Simulation summary

rhombohedral ordered ZnPSe1.5S1.5 [#148] by r2SCAN+rVV10 -> theoretical VBM–CBM gap 1.91 eV
trigonal Au9Mg(0001) surface [#164] by r²SCAN -> surface energy σ 0.84 J/m^2